{"compound": "monoclinic cadmium orthosilicate", "space_group": "C2/m, No. 12", "method": "AM05", "computed minimum direct band gap [eV]": 0.887}
{"compound": "GaAl2Sb3", "space_group": "Imm2", "method": "M11", "computed minimum direct band gap [eV]": 5.245}
{"compound": "tetragonal LiCuAl₂Te₄", "space_group": "I4̄, No. 82", "method": "DD-RSH-CAM", "computed minimum direct band gap [eV]": 2.862}
{"compound": "zinc-blende SiGe", "space_group": "F-43m", "system": "at 1.5 GPa", "method": "GFN1-xTB (tight binding)", "computed minimum direct band gap [eV]": 1.849}
{"compound": "monoclinic Ba₂ReH₇", "space_group": "Cm, No. 8", "system": "-0.8% biaxial strain in the (001) plane", "method": "DFT (PBEsol)", "computed minimum direct band gap [eV]": 1.584}
{"compound": "trigonal silver hexafluorotitanate", "space_group": "P3̄1m, No. 162", "method": "MS2", "computed minimum direct band gap [eV]": 2.708}
{"compound": "BaRaCaWO6", "space_group": "F-43m", "method": "r2SCAN meta-GGA", "computed minimum direct band gap [eV]": 3.304}
{"compound": "α-PbO2-type GeO2", "space_group": "Pbcn", "method": "HSE06 hybrid DFT", "computed minimum direct band gap [eV]": 3.984, "observed": "GeO2 (rutile, P42/mnm): band gap 4.68 eV"}
{"compound": "α-anhydrous magnesium sulfate", "method": "mTASK", "computed minimum direct band gap [eV]": 9.495}
{"compound": "trigonal Mg₂PbS₃", "space_group": "P3̄m1, No. 164", "system": "+1% biaxial strain in the (0001) plane", "method": "M05", "computed minimum direct band gap [eV]": 3.256}
{"compound": "rhombohedral H₃SBr", "space_group": "R3m, No. 160", "system": "-1.5% uniaxial strain along [1-100]", "method": "r2SCAN+D4", "remark": "doubtful: it relaxed to a cell whose proportions differ from the given one's by over 8%", "computed minimum direct band gap [eV]": 4.908}
{"compound": "orthorhombic Al₅P₃Sb₂", "space_group": "Imm2, No. 44", "method": "HSE06 hybrid DFT", "computed minimum direct band gap [eV]": 0.927}
{"compound": "monoclinic Sr₂CAs₂ClBr", "space_group": "Cm, No. 8", "system": "-0.5% uniaxial strain along [010]", "method": "mTASK", "computed minimum direct band gap [eV]": 2.074}
{"compound": "monoclinic Pb₃CdS₄", "space_group": "C2/m, No. 12", "method": "HSE06 hybrid DFT", "computed minimum direct band gap [eV]": 1.660}
{"compound": "rhombohedral In₃Ga₃AlAs₇", "space_group": "R3m, No. 160", "method": "HSE12", "computed minimum direct band gap [eV]": 0.984}
{"compound": "trigonal AlPSiS", "space_group": "P3m1, No. 156", "method": "DFT-LDA", "computed minimum direct band gap [eV]": 1.898}